First-principles data

| formula | case | method | remark | mean ΔE<sub>rxn</sub> per molecule [eV] | adsorption reaction energy of the weakest-bound molecule in the layer (negative = exothermic) [eV] |
|---|---|---|---|---|---|
| a-SiO<sub>2</sub> slab with 4.1 surface OH per nm² | full inhibitor layer of benzaldehyde (bound by benzaldehyde + H* → C7H7O*), in-plane cell area 1.45 nm², areal density of 3.4 molecules/nm² | HSE06-D3(BJ)//r²SCAN+rVV10 | r2SCAN+rVV10 missed its lab check on layers' densities and losses; one patch of a glass that a learned potential made; the slab has a lower form; this layer may not form | -0.68 | -0.58 |